According to PET-OMat-S (machine-learned potential), Cu2HgPbSe4 (space group I-42m) has a bulk elastic modulus of 50 GPa.